r²SCAN predicts that monoclinic Mo₂Ga₃Al₄ (C2/m, No. 12) has a volume per atom of 15 Å3/atom. r²SCAN+rVV10 gives trigonal TlPbSCl (P3m1, No. 156) an electron effective mass for density of states calculations of 0.68 mₑ, a conduction-band effective DOS at 300 K of 1.4e+19 cm⁻³, an energy separation to the next conduction band of 1.75 eV, a mh of 0.47 mₑ, a valence-band density-of-states effective mass of 0.56 mₑ and an effective density of states at the valence band edge at 300 K of 1.1e+19 cm⁻³. r²SCAN gives tetragonal RhPd₉Pt₂ (P4/mmm, No. 123) a first-neighbor distance r(Pd–Pd) of 2.74 Å, a distance between the nearest rhodium and palladium atoms of 2.74 Å and a distance between the nearest palladium and platinum atoms of 2.76 Å. r²SCAN predicts that cubic YbPd (Pm3̄m, No. 221) has a distance between the nearest ytterbium and palladium atoms of 3.00 Å. r²SCAN shifted to the HSE06 gap predicts that monoclinic LiMoO₂(AsO₄) (P2₁, No. 4) has a direct absorption onset at α = 1 μm⁻¹ of 4.50 eV, a calculated excess of the optical onset over the energy gap of 0.44 eV, a direct absorption onset at α = 10 μm⁻¹ of 4.80 eV, a linear absorption coefficient (direct transitions, 589 nm) of 0.00 per μm and a theoretical maximum power conversion efficiency of a 0.5 μm thick solar cell from direct absorption of 0.0 %. r²SCAN predicts that tetragonal SrAu₂GaAl (P4/nmm, No. 129) has a principal EFG component Vzz at the Sr site of 1.23 ×10²¹ V/m², a (Vxx − Vyy)/Vzz at the Sr site of 0.00, a Sr NQCC (absolute value) of 9.07 MHz, a highest Sr NQR frequency of 1.51 MHz, a principal EFG component Vzz at the Al site of -0.57 ×10²¹ V/m² and a (Vxx − Vyy)/Vzz at the Al site of 0.00. r²SCAN predicts that tetragonal ordered Ba₀.₈Ca₀.₂Mg (P4/mmm, No. 123) has a K0 of 18 GPa. r²SCAN gives FeAuO (Cm) a Fe 3d contribution to N(EF) in states per eV per Fe atom of 1.07, an Au 5d contribution to N(EF) in states per eV per Au atom of 0.075 and an O 2p contribution to N(EF) in states per eV per O atom of 0.10. HSE06 predicts that monoclinic La₆As₂Se₃S (C2/m, No. 12) has a calculated electronic band gap of 0.0 eV. r²SCAN+rVV10 gives Fe3GeTe2 (P63/mmc) a principal EFG component Vzz at the Ge site of 19.7 ×10²¹ V/m², a (Vxx − Vyy)/Vzz at the Ge site of 0.00, a Ge NQCC (absolute value) of 93.2 MHz, a highest Ge NQR frequency of 15.5 MHz, a principal EFG component Vzz at the Te site of 13.7 ×10²¹ V/m² and a (Vxx − Vyy)/Vzz at the Te site of 0.00. r²SCAN+rVV10 gives the Mössbauer hyperfine parameters of 155Gd in monoclinic Rb₃GdI₆ (C2, No. 5) a gadolinium isomer shift δIS (rel. to source in SmPd₃ matrix) of 0.54 mm/s, a Gd quadrupole coupling constant of 0.68 mm/s, a principal EFG component Vzz at the Gd site of 1.54 ×10²¹ V/m² and a (Vxx − Vyy)/Vzz at the Gd site of 0.99. r²SCAN+rVV10 predicts that monoclinic Y₆Sn₂AsTe₃ (C2/m, No. 12) has a centroid of the occupied As 4s PDOS (EF = 0) of -11.22 eV, a number of electrons in occupied 4p states per As atom of 4.0, a centroid of the occupied As 4p PDOS (EF = 0) of -3.15 eV, a number of electrons in occupied 5s states per Te atom of 1.6, a centroid of the occupied Te 5s PDOS (EF = 0) of -12.37 eV and a number of electrons in occupied 5p states per Te atom of 4.6.